Relaxed structures from a DFT study of Sb on Al's site at the Al core of the 30° Shockley partial in AlSb (F-43m)

They can include metastable forms and reference structures, such as a clean host or a free molecule. Learned potentials proposed many of the starting structures, and made any amorphous part.

The defect in the dipole's cell (Al287Sb289), relaxed in r2SCAN:
576
Lattice="23.3494 -21.4254 1.0394 22.1577 21.4254 -0.9375 0 0 17.4789" pbc="T T T"
Sb 13.607 10.258 -0.389
Al 16.151 11.135 -0.258
Al 31.291 11.123 -0.344
Sb 18.726 6.684 -0.203
Sb 26.3 6.663 -0.167
Al 28.815 7.549 -0.23
Al 21.256 7.563 -0.166
Sb 21.226 10.237 -0.189
Sb 28.784 10.221 -0.244
Al 23.751 11.122 -0.185
Sb 16.18 13.817 -0.235
Sb 23.754 13.797 -0.154
Al 18.721 14.7 -0.162
Al 26.272 14.686 -0.188
Sb 23.857 3.102 -0.07
Al 18.797 4.012 -0.126
Al 26.372 3.989 -0.093
Sb 18.794 17.377 -0.078
Sb 26.301 17.362 -0.109
Al 21.334 18.283 -0.051
Sb 14.117 -0.49 0.138
Sb 21.473 -0.457 0.077
Sb 28.867 -0.495 0.132
Al 23.984 0.43 0.069
Al 31.326 0.385 0.06
Al 16.57 0.457 0.057
Sb 26.703 -4.04 0.244
Al 21.634 -3.129 0.196
Al 14.138 -3.173 0.297
Al 29.225 -3.143 0.29
Sb 31.901 -7.561 0.443
Al 11.681 -6.877 0.489
Sb 11.71 -4.246 0.5
Sb 34.436 -3.906 0.456
Sb 9.134 -7.645 0.63
Al 34.43 -6.604 0.552
Al 6.646 -3.152 0.761
Al 37.001 -3.072 0.902
Sb 6.707 -0.459 0.922
Al 4.261 0.487 1.028
Sb 44.914 -0.462 1.143
Al 42.416 0.448 1.203
Sb 37.159 -0.405 1.319
Sb 4.616 3.144 1.307
Al 7.183 4.015 1.389
Sb 7.24 6.694 1.496
Al 37.563 4.077 1.591
Sb 37.611 6.735 1.633
Al 9.79 7.552 1.709
Sb 12.441 3.075 1.829
Sb 35.064 3.222 1.786
Al 32.585 7.571 1.763
Sb 32.567 10.241 1.805
Al 12.341 11.177 1.775
Sb 14.908 6.687 1.877
Sb 30.08 6.674 1.948
Sb 17.428 10.247 1.938
Al 27.525 11.111 1.948
Sb 10.441 -0.675 1.99
Al 14.967 4.009 1.961
Al 30.134 4 2.032
Sb 22.519 6.67 2.029
Al 17.446 7.57 1.968
Al 25.04 7.554 2.017
Sb 25.007 10.227 1.996
Al 19.962 11.129 1.994
Sb 19.979 13.806 2.024
Sb 27.518 13.782 1.979
Al 22.507 14.696 2.041
Sb 20.067 3.113 2.084
Sb 27.626 3.104 2.106
Al 22.59 3.996 2.103
Sb 22.566 17.373 2.125
Al 25.09 18.281 2.103
Sb 32.67 -0.459 2.215
Al 22.931 -17.388 2.338
Sb 17.722 -0.452 2.303
Sb 25.211 -0.47 2.29
Al 12.821 0.448 2.254
Al 20.229 0.445 2.264
Al 27.696 0.433 2.3
Sb 20.412 -18.297 2.367
Sb 22.994 -14.714 2.427
Al 25.521 -13.823 2.446
Sb 22.907 -4.024 2.393
Al 17.869 -3.126 2.41
Al 25.426 -3.137 2.41
Al 17.966 -13.811 2.485
Sb 17.968 -11.141 2.52
Sb 25.542 -11.147 2.483
Al 20.485 -10.254 2.477
Al 28.075 -10.262 2.538
Sb 20.456 -7.582 2.467
Sb 28.061 -7.587 2.515
Al 15.413 -6.715 2.542
Al 22.975 -6.695 2.458
Sb 15.37 -4.038 2.497
Sb 30.543 -4.017 2.512
Al 30.593 -6.69 2.603
Al 10.399 -3.289 2.611
Al 33.068 -3.076 2.58
Al 35.014 0.691 2.615
Sb 33.164 -11.177 2.702
Al 12.928 -10.306 2.654
Sb 12.915 -7.641 2.697
Sb 35.71 -7.552 2.761
Al 7.871 -6.763 2.827
Sb 7.886 -4.098 2.893
Al 38.26 -6.699 2.978
Al 8.172 0.457 2.992
Sb 38.322 -4.019 3.054
Al 40.886 -3.142 3.151
Sb 3.101 -0.463 3.219
Al 0.613 0.46 3.271
Sb 41.153 -0.47 3.358
Al 38.65 0.402 3.439
Sb 8.507 3.084 3.557
Sb 38.808 3.101 3.712
Al 36.358 7.606 3.838
Al 11.08 3.914 3.947
Sb 11.075 6.619 3.924
Al 33.851 4.167 3.974
Sb 33.822 6.807 3.971
Al 13.608 7.558 4.04
Sb 13.609 10.253 3.985
Al 31.305 11.125 4.009
Al 28.822 7.567 4.136
Sb 28.79 10.238 4.124
Al 16.151 11.136 4.111
Sb 16.175 13.818 4.133
Sb 16.25 3.116 4.189
Sb 31.41 3.103 4.201
Sb 18.719 6.677 4.17
Sb 26.308 6.674 4.203
Al 21.25 7.561 4.206
Sb 21.227 10.237 4.181
Al 23.753 11.124 4.185
Sb 23.766 13.802 4.215
Al 18.716 14.698 4.21
Al 26.288 14.694 4.181
Sb 23.858 3.109 4.303
Al 18.786 4.002 4.25
Al 26.369 4 4.279
Sb 18.781 17.375 4.295
Sb 26.345 17.374 4.258
Al 21.317 18.281 4.32
Al 31.509 0.41 4.433
Sb 24.178 -18.287 4.514
Al 26.712 -17.381 4.539
Sb 21.498 -0.457 4.455
Sb 29.003 -0.459 4.478
Al 23.991 0.439 4.463
Al 16.401 0.451 4.455
Al 19.151 -17.396 4.563
Sb 26.785 -14.706 4.634
Al 21.732 -13.82 4.619
Sb 19.138 -4.022 4.593
Sb 26.717 -4.023 4.614
Al 21.647 -3.128 4.57
Sb 13.874 -0.471 4.564
Sb 19.214 -14.718 4.651
Al 29.324 -13.82 4.71
Sb 21.746 -11.144 4.659
Sb 29.359 -11.138 4.736
Al 16.713 -10.258 4.717
Al 24.271 -10.255 4.664
Sb 16.689 -7.589 4.713
Sb 24.251 -7.58 4.65
Al 19.2 -6.694 4.654
Al 26.78 -6.696 4.686
Al 14.094 -3.142 4.671
Al 29.243 -3.123 4.665
Sb 14.207 -11.164 4.811
Sb 31.913 -7.553 4.81
Sb 34.477 -3.902 4.815
Al 31.899 -10.247 4.862
Al 11.622 -6.704 4.864
Al 34.447 -6.607 4.912
Sb 11.588 -4.006 4.884
Sb 9.128 -7.63 4.993
Al 6.713 -3.16 5.126
Al 37.069 -3.103 5.245
Sb 6.992 -0.477 5.231
Al 35.112 0.699 5.234
Al 4.467 0.456 5.356
Sb 44.852 -0.462 5.525
Al 42.361 0.455 5.579
Sb 37.452 -0.472 5.656
Sb 4.651 3.129 5.664
Al 7.204 4.007 5.738
Al 37.611 4.086 5.915
Sb 7.253 6.69 5.853
Sb 37.63 6.746 5.998
Sb 35.123 3.234 6.089
Al 9.797 7.555 6.071
Al 12.343 11.183 6.144
Sb 12.399 3.049 6.223
Al 32.565 7.64 6.175
Sb 32.558 10.294 6.193
Al 14.942 3.986 6.342
Sb 14.895 6.671 6.255
Sb 30.08 6.685 6.314
Al 17.435 7.561 6.339
Sb 17.424 10.24 6.307
Al 27.526 11.108 6.322
Al 30.138 4.009 6.365
Sb 22.522 6.675 6.399
Al 25.043 7.557 6.386
Sb 25.007 10.229 6.368
Al 19.959 11.125 6.363
Sb 19.981 13.802 6.39
Sb 27.513 13.778 6.356
Al 22.51 14.696 6.406
Sb 20.073 3.117 6.454
Sb 27.635 3.108 6.467
Al 22.594 4.003 6.475
Sb 22.574 17.373 6.483
Al 25.098 18.286 6.457
Sb 17.742 -0.455 6.611
Sb 32.981 -0.377 6.564
Al 20.238 0.449 6.61
Sb 20.401 -18.292 6.73
Al 22.922 -17.383 6.706
Sb 25.27 -0.458 6.657
Al 27.776 0.436 6.651
Sb 22.993 -14.707 6.796
Al 25.52 -13.809 6.816
Al 20.494 -10.244 6.85
Sb 20.464 -7.572 6.842
Al 22.985 -6.687 6.831
Sb 15.372 -4.039 6.839
Sb 22.919 -4.014 6.768
Al 17.871 -3.126 6.765
Al 25.441 -3.128 6.783
Al 12.663 0.429 6.807
Al 17.98 -13.799 6.851
Sb 17.977 -11.13 6.894
Sb 25.549 -11.133 6.851
Al 28.083 -10.245 6.909
Sb 28.081 -7.565 6.884
Al 15.42 -6.712 6.898
Sb 30.589 -3.981 6.876
Al 33.122 -3.033 6.927
Al 12.929 -10.292 6.993
Sb 12.919 -7.632 6.994
Al 30.617 -6.664 6.969
Sb 33.167 -11.173 7.07
Sb 35.71 -7.545 7.134
Al 7.868 -6.776 7.206
Al 10.372 -3.284 7.187
Sb 7.864 -4.114 7.302
Al 38.264 -6.703 7.354
Sb 38.325 -4.025 7.44
Al 40.884 -3.137 7.529
Sb 3.153 -0.455 7.507
Al 0.663 0.463 7.577
Al 8.007 0.487 7.551
Sb 10.37 -0.667 7.807
Sb 41.135 -0.462 7.761
Al 38.651 0.48 7.846
Sb 8.467 3.116 7.95
Sb 38.813 3.154 8.082
Al 36.362 7.625 8.197
Al 11.057 3.931 8.33
Al 33.848 4.099 8.269
Sb 11.065 6.632 8.297
Sb 33.845 6.76 8.318
Al 13.602 7.567 8.412
Sb 13.606 10.264 8.358
Al 31.288 11.135 8.396
Sb 18.725 6.688 8.539
Al 28.82 7.551 8.511
Sb 28.785 10.223 8.497
Al 16.153 11.134 8.482
Sb 16.184 13.814 8.504
Sb 16.27 3.118 8.556
Sb 31.393 3.142 8.556
Al 18.794 4.017 8.616
Al 26.381 3.996 8.648
Sb 26.304 6.669 8.573
Al 21.254 7.568 8.575
Sb 21.226 10.242 8.553
Al 23.751 11.125 8.556
Sb 23.753 13.801 8.588
Al 18.724 14.698 8.577
Al 26.272 14.688 8.554
Sb 26.3 17.364 8.633
Al 31.646 0.483 8.729
Sb 23.866 3.107 8.671
Sb 18.8 17.375 8.658
Al 21.34 18.283 8.685
Sb 21.485 -0.449 8.822
Sb 29.127 -0.439 8.814
Al 24 0.435 8.82
Al 16.561 0.46 8.801
Sb 24.194 -18.285 8.868
Al 19.169 -17.382 8.935
Al 26.727 -17.382 8.891
Al 21.641 -3.12 8.938
Sb 14.11 -0.489 8.88
Sb 19.224 -14.706 9.02
Sb 26.792 -14.705 8.992
Al 21.742 -13.812 8.99
Sb 21.758 -11.136 9.028
Al 24.282 -10.244 9.035
Sb 24.268 -7.569 9.019
Al 19.192 -6.685 9.024
Sb 19.127 -4.011 8.963
Sb 26.747 -4.005 8.981
Al 14.136 -3.171 9.038
Al 29.28 -3.107 9.032
Al 29.332 -13.826 9.072
Sb 29.363 -11.14 9.103
Al 16.707 -10.249 9.086
Sb 16.677 -7.578 9.085
Al 26.797 -6.68 9.055
Sb 14.19 -11.133 9.178
Al 31.901 -10.244 9.23
Sb 31.913 -7.547 9.182
Al 11.681 -6.873 9.23
Sb 11.708 -4.243 9.242
Sb 34.465 -3.895 9.192
Al 34.445 -6.601 9.287
Sb 9.132 -7.636 9.371
Al 6.646 -3.154 9.502
Al 37.045 -3.099 9.615
Sb 6.704 -0.46 9.664
Al 4.258 0.488 9.77
Sb 44.961 -0.465 9.867
Al 42.48 0.454 9.903
Sb 37.337 -0.437 9.973
Sb 4.616 3.145 10.047
Al 7.182 4.017 10.129
Sb 7.241 6.697 10.235
Al 37.612 4.109 10.295
Sb 37.636 6.763 10.359
Al 9.791 7.558 10.448
Sb 35.084 3.348 10.458
Al 32.579 7.617 10.524
Al 12.338 11.194 10.52
Sb 12.438 3.076 10.57
Sb 14.907 6.689 10.619
Sb 32.564 10.276 10.558
Sb 10.437 -0.674 10.733
Al 14.964 4.011 10.703
Sb 30.09 6.673 10.687
Al 17.444 7.573 10.71
Sb 25.008 10.23 10.737
Sb 17.427 10.251 10.682
Al 19.96 11.133 10.736
Al 27.527 11.111 10.69
Sb 27.518 13.783 10.72
Sb 20.069 3.116 10.822
Sb 27.653 3.106 10.835
Al 22.592 4 10.84
Al 30.161 3.996 10.773
Sb 22.52 6.673 10.768
Al 25.042 7.557 10.757
Sb 19.976 13.81 10.768
Al 22.505 14.7 10.784
Al 25.086 18.283 10.846
Sb 22.562 17.376 10.87
Sb 25.312 -0.454 10.997
Sb 17.721 -0.449 11.042
Sb 32.831 -0.385 10.999
Al 12.816 0.449 10.996
Al 20.227 0.448 11
Al 27.832 0.435 10.989
Al 35.235 0.795 11.044
Sb 20.435 -18.291 11.086
Al 22.947 -17.381 11.069
Sb 22.927 -4.009 11.128
Al 17.871 -3.122 11.149
Al 25.45 -3.124 11.145
Sb 23.004 -14.706 11.164
Al 17.989 -13.79 11.218
Al 25.531 -13.812 11.183
Sb 25.554 -11.135 11.221
Al 20.498 -10.24 11.215
Sb 20.47 -7.569 11.204
Al 22.99 -6.682 11.194
Sb 15.371 -4.034 11.237
Sb 17.981 -11.124 11.257
Al 28.086 -10.244 11.277
Sb 28.082 -7.564 11.255
Al 15.416 -6.708 11.283
Al 30.617 -6.66 11.345
Sb 30.587 -3.977 11.258
Al 33.122 -3.035 11.324
Sb 33.165 -11.169 11.443
Al 12.933 -10.294 11.399
Sb 12.918 -7.631 11.44
Al 10.398 -3.289 11.354
Sb 35.705 -7.527 11.515
Al 7.872 -6.764 11.573
Sb 7.885 -4.098 11.636
Al 38.265 -6.7 11.717
Al 8.166 0.457 11.734
Sb 38.332 -4.021 11.795
Al 40.898 -3.137 11.886
Sb 3.095 -0.46 11.965
Al 0.606 0.462 12.021
Sb 41.247 -0.472 12.058
Al 38.775 0.442 12.087
Sb 8.504 3.084 12.297
Sb 38.845 3.117 12.418
Al 36.372 7.601 12.571
Al 11.078 3.916 12.687
Al 33.834 4.17 12.67
Sb 11.074 6.621 12.663
Sb 33.831 6.808 12.712
Sb 13.607 10.259 12.724
Al 13.606 7.562 12.779
Al 31.306 11.125 12.768
Sb 16.251 3.115 12.928
Sb 18.72 6.678 12.909
Sb 26.311 6.669 12.938
Al 21.25 7.562 12.945
Al 28.826 7.561 12.875
Sb 21.227 10.238 12.922
Sb 28.792 10.234 12.864
Al 16.148 11.143 12.855
Al 23.753 11.125 12.925
Sb 16.17 13.827 12.881
Al 26.286 14.695 12.922
Sb 23.866 3.107 13.032
Sb 31.415 3.09 12.956
Al 18.786 4.003 12.988
Al 26.379 3.995 13.009
Sb 23.765 13.803 12.956
Al 18.711 14.704 12.954
Sb 18.77 17.383 13.044
Sb 26.343 17.375 12.999
Al 21.309 18.285 13.065
Sb 21.522 -0.455 13.171
Sb 29.069 -0.447 13.213
Al 24.024 0.436 13.159
Al 16.401 0.451 13.194
Sb 24.175 -18.285 13.256
Al 19.186 -17.385 13.284
Al 26.711 -17.38 13.279
Sb 19.142 -4.02 13.329
Al 21.652 -3.126 13.302
Sb 13.874 -0.472 13.304
Al 31.599 0.397 13.285
Sb 19.228 -14.709 13.385
Sb 26.786 -14.704 13.373
Al 21.744 -13.813 13.357
Al 29.325 -13.815 13.449
Sb 21.753 -11.138 13.397
Al 24.277 -10.249 13.402
Sb 24.257 -7.574 13.388
Al 19.203 -6.692 13.391
Al 26.787 -6.689 13.425
Sb 26.731 -4.015 13.351
Al 14.094 -3.143 13.412
Al 29.258 -3.112 13.412
Sb 29.362 -11.132 13.475
Al 16.717 -10.258 13.455
Sb 16.692 -7.589 13.452
Sb 14.212 -11.168 13.55
Al 31.902 -10.233 13.602
Sb 31.915 -7.536 13.558
Al 11.622 -6.704 13.608
Sb 11.588 -4.006 13.625
Sb 34.448 -3.837 13.609
Sb 9.128 -7.63 13.742
Al 34.442 -6.56 13.668
Sb 35.268 0.598 13.733
Al 6.711 -3.159 13.868
Al 37.066 -3.118 13.984
Sb 6.984 -0.476 13.975
Al 4.458 0.456 14.103
Sb 37.749 -0.512 14.331
Sb 44.833 -0.458 14.28
Al 42.336 0.455 14.34
Sb 4.646 3.129 14.407
Al 7.2 4.007 14.478
Al 37.675 4.075 14.637
Sb 7.251 6.69 14.592
Sb 37.637 6.734 14.735
Sb 35.17 3.25 14.763
Al 9.795 7.557 14.81
Al 32.575 7.597 14.935
Sb 32.564 10.26 14.942
Al 12.339 11.188 14.883
Sb 12.4 3.049 14.962
Sb 14.896 6.669 14.991
Sb 17.423 10.241 15.047
Al 14.943 3.985 15.08
Al 30.132 4 15.12
Sb 22.523 6.67 15.135
Sb 30.076 6.675 15.056
Al 17.436 7.561 15.078
Al 25.044 7.552 15.123
Sb 25.007 10.225 15.105
Al 19.958 11.126 15.102
Al 27.525 11.105 15.06
Sb 19.979 13.804 15.13
Sb 27.513 13.776 15.095
Al 22.508 14.697 15.147
Sb 20.076 3.114 15.188
Sb 27.627 3.102 15.203
Al 22.597 3.997 15.207
Sb 22.57 17.375 15.225
Al 25.094 18.286 15.199
Sb 17.752 -0.458 15.342
Al 20.25 0.444 15.331
Al 22.916 -17.388 15.45
Sb 25.246 -0.466 15.372
Al 27.745 0.427 15.357
Sb 20.391 -18.292 15.474
Sb 22.988 -14.713 15.538
Sb 22.913 -4.02 15.503
Al 17.872 -3.13 15.502
Al 25.433 -3.135 15.515
Al 12.666 0.429 15.546
Al 17.988 -13.804 15.587
Al 25.514 -13.817 15.556
Sb 17.976 -11.136 15.632
Sb 25.54 -11.143 15.591
Al 28.073 -10.257 15.649
Al 20.492 -10.248 15.588
Sb 20.46 -7.577 15.58
Sb 28.063 -7.584 15.626
Al 15.419 -6.718 15.638
Al 22.98 -6.692 15.567
Sb 15.373 -4.044 15.578
Sb 30.562 -4.003 15.624
Sb 32.831 -0.333 15.571
Al 12.929 -10.306 15.735
Sb 12.919 -7.644 15.734
Al 30.592 -6.676 15.716
Al 33.048 -2.959 15.727
Sb 33.165 -11.172 15.808
Sb 35.701 -7.538 15.876
Al 10.373 -3.284 15.927
Al 7.866 -6.775 15.95
Sb 7.864 -4.113 16.042
Al 38.252 -6.693 16.102
Sb 38.302 -4.01 16.206
Al 40.864 -3.133 16.28
Sb 3.136 -0.454 16.254
Al 0.639 0.461 16.334
Al 8.011 0.487 16.289
Sb 10.374 -0.667 16.544
Sb 41.068 -0.452 16.53
Al 38.57 0.503 16.703
Sb 8.467 3.116 16.688
Sb 38.798 3.166 16.851
Al 36.342 7.576 16.94
Sb 11.065 6.631 17.035
Sb 33.849 6.617 17.049
Al 11.057 3.931 17.068
Al 33.823 3.906 17.051
Al 13.603 7.563 17.148
Sb 16.273 3.115 17.294
Sb 31.322 3.068 17.316
Sb 24.183 -18.288 17.616
Al 26.718 -17.386 17.635
Al 19.164 -17.389 17.686
Sb 26.787 -14.711 17.734
Al 21.732 -13.822 17.732
Sb 19.121 -4.021 17.702
Sb 19.214 -14.714 17.766
Al 29.328 -13.833 17.812
Sb 21.746 -11.148 17.769
Sb 29.357 -11.149 17.842
Al 16.694 -10.272 17.826
Al 24.269 -10.262 17.775
Sb 16.669 -7.596 17.825
Sb 24.244 -7.59 17.76
Al 19.183 -6.696 17.763
Al 26.77 -6.709 17.795
Sb 14.178 -11.172 17.917
Al 31.895 -10.253 17.97
